formula, symmetry, case, method, remark, hole effective mass mh* harmonically averaged over directions [m₀]
h-BN, P63/mmc, -1.6% uniaxial strain along [1-100], r2SCAN meta-GGA, doubtful, 1.232
InGaSSe, R3m, -, r2SCAN+rVV10, -, 0.287